* tetragonal Nb5Te2 [I4/mmm]: r2SCAN+D3(BJ) volume per atom 20.8 Å3/atom